Task: estimate the DFT (r2SCAN) result for AuSc₂Zn₃ (Pmm2, orthorhombic).
Answer: gold electric field gradient (V_zz) 39.3 ×10²¹ V/m², η_Q(Au) 0.01, absolute value of eQV_zz/h at the gold nucleus 520 MHz and highest-frequency Au NQR line 260 MHz

Task: estimate the r2SCAN with HSE06 band edges result for B at an interstitial site in indium gallium zinc oxide (ZnInGaO₄) (R3m, rhombohedral) (in the growth environment that most promotes this defect) (remark: further charges may be stable).
Answer: energy of formation for net charge +3 with the electron chemical potential at the VBM -5.28 eV

Q: What does r2SCAN+rVV10 give for HSi (P3̄m1, trigonal) (evaluated at temperature T = 300 K)?
A: The 50% quantile of the κ_L-weighted phonon frequency distribution is 78 1/cm and the 90% quantile of the κ_L-weighted phonon frequency distribution is 379 1/cm.

Q: What does DFT (r2SCAN) give for C₁₂Fe₈La₂₀Te₇ (Fm3̄m, cubic)?
A: The magnetic moment is 0.00 μB per atom.

Task: estimate the r2SCAN + SOC result for Hf₃In₂Ti₃ (Pmmm, orthorhombic).
Answer: magnetic anisotropy constant K 0.66 MJ/m³, magnetocrystalline energy 0.22 meV per magnetic atom and spin magnetisation 0.05 T

Task: estimate the hybrid DFT (HSE06) result for Co on the Si site in SiN₁.₃₃₃ glass (remark: this method missed its lab check in oxides; a learned potential made the glass).
Answer: σ of the vertical level E − E_V over sites, q = 0 → -1 0.22 eV, σ of the vertical level E − E_V over sites, q = -1 → -2 0.36 eV, σ of the vertical level E − E_V over sites, q = -2 → -1 0.29 eV and σ of the vertical level E − E_V over sites, q = -3 → -2 0.89 eV

Q: What does DFT (r2SCAN) give for the 193Ir Mössbauer spectrum of Ti2Ir (I4/mmm)?
A: The Mössbauer quadrupole splitting of iridium is -1.70 mm/s, the iridium electric field gradient (V_zz) is -11.0 ×10²¹ V/m² and the η_Q(Ir) is 0.00.

Q: What does DD-RSH-CAM give for W on the Sb site in barium antimonate (BaSb₂O₆) (P3̄1m, trigonal)?
A: The (0/+) CTL below the CBM is 2.06 eV.

Task: estimate the DFT (r2SCAN) result for Al₁₄Ca₁₁O₃₂ (C2, monoclinic) (remark: signs depend on the cell's orientation).
Answer: second harmonic generation (SHG) coefficient d22 0.38 pm/V, second harmonic generation (SHG) coefficient d16 -0.22 pm/V, second harmonic generation (SHG) coefficient d23 -0.14 pm/V and second harmonic generation (SHG) coefficient d14 -0.12 pm/V

Q: What does hybrid DFT (HSE06) give for holes in PrCuO2 (R-3m)?
A: The S at carrier concentration 1e+18 cm⁻³ and T = 300 K is 760 μV/K, the S at carrier concentration 1e+19 cm⁻³ and T = 300 K is 562 μV/K, the S at carrier concentration 1e+20 cm⁻³ and T = 300 K is 364 μV/K and the S at carrier concentration 1e+21 cm⁻³ and T = 300 K is 171 μV/K.

Task: estimate the DFT (r2SCAN) result for Ir-193 Moessbauer spectrometry of CaIr₄LaSi₄ (P4/mmm, tetragonal).
Answer: Mössbauer quadrupole splitting of iridium 0.21 mm/s

Task: estimate the r2SCAN + SOC result for MoS₈W₃ (P6̄m2, hexagonal) (remark: The undoped crystal's own electrons and holes change the coefficient by 10 μV/K or more up to 10¹⁸ per cm³ at 900 K, and the second set's often at heavier doping and lower temperature too. Those values hang on the gap, and on giving electrons and holes the same relaxation time. r2SCAN usually makes a gap too narrow).
Answer: undoped electrical conductivity over relaxation time along the c axis at 600 K 0.00012 ×10¹⁸ per Ω m s and undoped electrical conductivity over relaxation time along the c axis at 900 K 0.0052 ×10¹⁸ per Ω m s

Q: What does DFT (r2SCAN) give for amorphous Cu75Zr25 (remark: a learned potential made the glass; the density missed its lab check)?
A: The mean coordination by solid-angle shells is 11.963 and the mean bond length by solid-angle shells is 2.71 Å.

Task: estimate the HSE06 + SOC result for mobile electrons in Bi₂Ca₂Mg (Cmc2₁, orthorhombic).
Answer: maximum PF/τ at 600 K 13 ×10¹⁰ W/(m K² s) and maximum PF/τ at 900 K 24 ×10¹⁰ W/(m K² s)

Q: What does DFT (r2SCAN) give for P₂PtSi₃ (P1, triclinic)?
A: The per-axis rms displacement of Pt atoms from equilibrium at 298 K is 0.056 Å, the per-axis rms displacement of Si atoms from equilibrium at 298 K is 0.066 Å and the per-axis rms displacement of P atoms from equilibrium at 298 K is 0.065 Å.

Task: estimate the DFT (r2SCAN) result for Ga₂PSb (I4̄2d, tetragonal).
Answer: effective mass of the hole polaron 0.32 m_0